Simulation summary

formula & system & theory & remark & binding energy (positive if bound) relative to interstitial H 4.7 Å into the monoclinic HfO2 (Fermi level at mid-gap of monoclinic HfO2) [eV] \\
\hline
H-decorated V_O near the interface between the (001) face of monoclinic HfO$_{2}$ and amorphous SiO$_{2}$ & 5.9 Å from interface 1, on the monoclinic HfO$_{2}$ side & DFT (r2SCAN) & one site in one model; not checked against measurements & 1.47 \\